Calculated properties

a-InGaZnO4 (cooling rate 270 K/ps), O atom (bonded to 2 Ga and 1 Zn; 2.80 Å from the defect) at an O vacancy (charge +2; the missing O was bonded to 1 Ga and 2 Zn; nearest metals Zn at 2.2 Å, Zn at 2.4 Å, Ga at 2.5 Å, Ga at 2.7 Å and Ga at 2.7 Å) / r²SCAN (remark: such values missed their lab check; a learned potential made the glass; includes a lasting rearrangement of the glass) / quadrupole coupling C_Q of ¹⁷O: 5.45 MHz / field-gradient asymmetry η: 0.30